Calculated properties

YSH (P-6m2); SevenNet-l3i5 (machine-learned potential); volume 15.3 Å³/atom
CoCuAl2 (I4/mmm), uniaxial [110] strain of +2%, laterally clamped; r2SCAN meta-GGA; density of states within about 0.2 eV of the Fermi level 0.477 states/eV per atom; energy relative to the unstrained cell 3.300 meV/atom; uniaxial stress, positive in tension 4.222 GPa